According to r²SCAN, trigonal ZnMg$_{2}$O$_{3}$ (space group P-3m1, #164) (+1.6% [1-100] uniaxial strain) has a mean transverse strain of -0.349 %.
At the PBE+D3(BJ) level, trigonal WSSe (space group P-3m1, #164) shows a lattice constant a of 3.214 Å, a lattice constant c of 12.46 Å, a density of 8.788 g/cm³ and a mean distance to the nearest neighbour of 2.452 Å.
At the GGA-PBEsol level, tetragonal CoPtFe$_{6}$ (space group P4/mmm, #123) ((110) biaxial strain, ε = +3%) shows a volume of 12.1 Å³/atom.
According to rev-vdW-DF2, rhombohedral GeSnBr$_{2}$I$_{2}$ (space group R3m, #160) has an energy of formation of -0.81 eV/atom.
At the CHGNet 0.3.0+D3(BJ) (machine-learned potential) level, trigonal Al$_{2}$GaN$_{3}$ (space group P3m1, #156) (cell parameters taken from ScAl$_{2}$N$_{3}$) shows a lowest optical phonon at the zone centre (negative if imaginary) of 116.9 cm⁻¹.
According to SevenNet-0 (machine-learned potential), tetragonal NbTaN (space group P4/nmm, #129) (+1.6% [110] uniaxial strain) has a volume of 13.4 Å³/atom.
According to revTPSS, a sheet of Hf2Se3S (-1.6% uniaxial strain along a shortest lattice vector) has an ionization energy of 5.50 eV.
At the MACE-MPA-0 (machine-learned potential) level, tetragonal FeMnSi$_{4}$ (space group I422, #97) shows a bulk modulus of 139 GPa.
According to GGA-PBE, rhombohedral AlNdO$_{3}$ (space group R-3c, #167) has a net moment of 0.60 μB/atom.
At the r²SCAN level, rhombohedral Nb$_{3}$Ta$_{2}$N$_{5}$ (space group R-3m, #166) (under 5 GPa pressure) shows a lattice constant a of 3.104 Å, a lattice constant c of 38.01 Å, a density of 11.16 g/cm³, a mean distance to the nearest neighbour of 2.182 Å, a shortest distance from N to its first shell of neighbours of 2.156 Å and a longest distance from N to its first shell of neighbours of 2.230 Å.
According to PET-OMAD-S (machine-learned potential), orthorhombic AlNb (space group Cmmm, #65) has a volume of 16.4 Å³/atom.
At the GGA-PBEsol level, Cu3Au5 (space group I4/mmm) (-2.4% uniaxial strain along [110]) shows a calculated band gap of 0.00 eV.
At the GGA-PBE level, Fe2Cu9Bi2Sb (space group Amm2) shows a lattice constant a of 4.184 Å, a lattice constant b of 19.77 Å and a lattice constant c of 5.289 Å.
At the GGA-PBEsol level, RhPt (space group P4/mmm) (+0.8% biaxial strain in the (110) plane) shows a density of states within about 0.2 eV of the Fermi level of 1.747 states/eV per atom, an energy relative to the unstrained cell of 2.075 meV/atom and a mean in-plane stress, positive in tension of 2.961 GPa.
According to r²SCAN, tetragonal In$_{3}$NAs$_{2}$ (space group I-4m2, #119) has a volume of 23.5 Å³/atom.
At the r²SCAN level, hexagonal K6ZnSe4 (space group P63mc) (+1.5% (0001) biaxial strain) shows a hole mass (harmonic mean over directions) of 1.077 m_e, an energy relative to the unstrained cell of 1.678 meV/atom and a mean in-plane stress, positive in tension of 0.581 GPa.
At the GGA-PBE level, tetragonal Zr$_{7}$HfN$_{8}$ (space group I4/mmm, #139) (+2% axial strain along [100] at fixed cross-section) shows a density of states within about 0.4 eV of the Fermi level of 0.335 states/eV per atom, an energy relative to the unstrained cell of 7.711 meV/atom and a uniaxial stress, positive in tension of 9.890 GPa.
At the PBE0@PBE level, monoclinic Ga$_{3}$As$_{2}$N (space group Cc, #9) shows a calculated smallest direct gap of 1.510 eV.
According to GGA-PBE, cubic RhMn$_{3}$N (space group Pm-3m, #221) (remark: doubtful: a missing or small moment may come from starting with too little spin, or none) has a volume of 10.5 Å³/atom.
According to PET-OMat-S (machine-learned potential), cubic FePt$_{3}$ (space group Pm-3m, #221) (cell parameters taken from Ni$_{3}$Fe) has a shear modulus (Hill average) of 294.7 GPa, a Young's modulus (Hill average) of 797.0 GPa, an elastic constant C11 of 1146 GPa, an elastic constant C12 of 772.9 GPa and an elastic constant C44 of 400.6 GPa.
According to GGA-PBE, 2H-SiC (space group P63mc) (+2% biaxial strain in the (0001) plane) has a lattice constant a of 3.152 Å, a lattice constant c of 5.054 Å, a density of 3.061 g/cm³, a mean distance to the nearest neighbour of 1.911 Å, a shortest distance from Si to its first shell of neighbours of 1.911 Å and a longest distance from Si to its first shell of neighbours of 1.922 Å. Experimentally, unstrained SiC (α (2H), P63mc) has a density of 3.18 g/cm³ (single crystal, whiskers). Experimentally, unstrained SiC (α, hexagonal, P63mc) has a = 3.082, c = 5.039 Å.
According to r²SCAN, monoclinic VCdLa$_{2}$O$_{6}$ (space group P2$_{1}$/c, #14) has a largest spin moment on one atom of 0.970 μB.
According to PET-MAD-S 1.6 (machine-learned potential), tetragonal Sn$_{4}$IrPd$_{3}$La$_{2}$ (space group P4mm, #99) has a volume of 22.5 Å³/atom.
According to optB86b-vdW, GeSSe (space group P3m1) has a volume of 21.4 Å³/atom.